Calculated properties

Calculations on the 180-degree domain wall lying in (100) in ferroelectric Pca21 HfO2 (with the tetragonal pattern kept and the polar layers in register, strained across the polar axis by +1.5% along a and 0% along b) with r2SCAN+rVV10 (remark: not checked against measurements) yield a calculated band-gap energy (of a single domain, on the supercell's k-mesh) of 4.98 eV, a calculated band-gap energy (with the walls, on the supercell's k-mesh) of 4.87 eV, an upward shift of the valence band top from its single-domain position of 0.05 eV and a CBM shift with respect to the single domain of -0.06 eV.

Calculations on polar orthorhombic (Pca21) ZrO2 with Mg on 9.38% of the cation sites and compensating vacancies on 4.69% of the O sites (stress-free, one quasi-random Zr29Mg3O61 cell) with HSE06 hybrid DFT (remark: not checked against measurements; a more distorted form of the stress-free polar phase is lower) yield a calculated band-gap energy (counting any defect levels) of 5.18 eV.

Calculations on anatase-type TiO2 doped with 2 Ti-site Sc and 2 O-site F per 8 formula units (lowest arrangement found, stress-free, space group C2/m) with DFT-LDA (remark: not checked against measurements) yield a calculated band-gap energy of 2.30 eV.

With r2SCAN meta-GGA, we obtain for rock-salt AlN co-doped with 8.33 at.% Ca and 8.33 at.% Hf (cation basis) (stress-free, one quasi-random Al40Ca4Hf4N48 cell) (remark: the same calculation in HSE06 missed its lab check) a calculated band-gap energy (counting any defect levels) of 2.70 eV.

Calculations on Pca2₁ ZrO2 with 3.12% Ca on cation sites, compensated by vacancies on 1.56% of O sites (clamped to the polar phase's (111) plane at -2% biaxial strain, in its own lowest orientation, one quasi-random Zr31CaO63 cell) with DFT-LDA (remark: not checked against measurements) yield a calculated band-gap energy (counting any defect levels) of 3.51 eV.

Calculations on zinc-blende-type Al0.67Sc0.33N alloyed with Gd at a cation fraction of 12.5% (stress-free, one quasi-random Al26Sc16Gd6N48 cell) with HSE06 on r2SCAN+rVV10 geometries (remark: this method missed its lab check; 4f levels left out) yield a calculated band-gap energy (counting any defect levels) of 3.53 eV.

Calculations on a rutile TiO2 supercell (8 formula units) with 2 Ta substituting for Ti and 2 N for O (lowest arrangement found, stress-free, space group P1) with r2SCAN+rVV10 (remark: not checked against measurements) yield a calculated band-gap energy of 2.05 eV.

Calculations on w-AlN:Er with Er at 50% of cation sites (stress-free, one quasi-random Al24Er24N48 cell) with HSE06 hybrid DFT (remark: this method missed its lab check; 4f levels left out) yield a calculated band-gap energy (counting any defect levels) of 3.52 eV.

Calculations on w-AlN:La with La at 8.33% of cation sites ((0001) film at +3% biaxial strain, one quasi-random Al44La4N48 cell, lowest unconstrained path found for polarization reversal in 48 formula units) with HSE06 on r2SCAN+rVV10 geometries yield a calculated band-gap energy (at the transition state) of 3.99 eV.

Calculations on Mg/Zr co-substituted wurtzite GaN with cation-site fractions of 16.7% Mg and 16.7% Zr (stress-free, one quasi-random Ga32Mg8Zr8N48 cell) with r2SCAN meta-GGA (remark: the same calculation in HSE06 missed its lab check) yield a calculated band-gap energy (counting any defect levels) of 2.15 eV.

Calculations on the polar Pca2₁ phase of ZrO2 with 3.12 cat.% La and 3.12 cat.% Ta (stress-free, one quasi-random Zr30LaTaO64 cell, lowest unconstrained path found for polarization reversal in 32 formula units) with HSE06 on r2SCAN+rVV10 geometries yield a calculated band-gap energy (at the transition state) of 5.55 eV.

Calculations on t-phase ZrO2 (space group P42/nmc) with 3.12 cation% La and 3.12 cation% Nb (stress-free, one quasi-random Zr30LaNbO64 cell) with r2SCAN+rVV10 (remark: not checked against measurements) yield a calculated band-gap energy (counting any defect levels) of 3.83 eV.

With HSE06 on r2SCAN+rVV10 geometries, we obtain for tetragonal (P42/nmc) Hf0.5Zr0.5O2 with Sc on 12.5% of the cation sites and compensating vacancies on 3.12% of the O sites (clamped to the polar phase's (111) plane at +2% biaxial strain, in its own lowest orientation, one quasi-random Hf14Zr14Sc4O62 cell) (remark: not checked against measurements; the tetragonal cell is distorted, and is tetragonal only on average) a calculated band-gap energy (counting any defect levels) of 5.66 eV.

Calculations on polar orthorhombic (Pca21) HfO2 with Ba on 3.12% of the cation sites and compensating vacancies on 1.56% of the O sites ((111) film at +2% biaxial strain, one quasi-random Hf31BaO63 cell, uniform polarization reversal with the polar and spacer layers swapping roles) with HSE06 on r2SCAN+rVV10 geometries yield a calculated band-gap energy (at the transition state) of 5.70 eV.

With r2SCAN meta-GGA, we obtain for m-phase ZrO2 (P21/c), Sn dopant at 6.25% of cation sites, non-charge-compensated O vacancies at 1.56% of O sites (stress-free, one quasi-random Zr30Sn2O63 cell) (remark: not checked against measurements) a calculated band-gap energy (counting any defect levels) of 2.67 eV.

Calculations on Pca2₁ HfO2 with 6.25% Gd on cation sites, compensated by vacancies on 1.56% of O sites (stress-free, one quasi-random Hf30Gd2O63 cell, lowest unconstrained path found for polarization reversal in 32 formula units) with HSE06 on r2SCAN+rVV10 geometries (remark: 4f levels left out) yield a calculated band-gap energy (at the transition state) of 5.04 eV.